Computed values

formula  system  functional  remark  isotropic ¹⁷O hyperfine coupling a [MHz]  axial ¹⁷O hyperfine coupling b (A∥ = a + 2b) [MHz]  quadrupole coupling eQVzz/h of ¹⁷O [MHz]  field-gradient asymmetry η  net spin on the atom (in its Voronoi cell) [electrons]  net s spin on the atom (in its PAW sphere) [electrons]
monoclinic hafnium oxide  substitutional silicon on the hafnium site paired with substitutional niobium on the hafnium site, charge -2, spin 1/2, about C1 symmetry, nucleus: O with 1 Si at 1.68 Å and 2 Hf at 2.11 to 2.19 Å, 4.43 Å from the atom with the most spin  DFT-HSE06  may be spin-contaminated  63.4  8.69  -3.29  0.59  -0.052  -0.007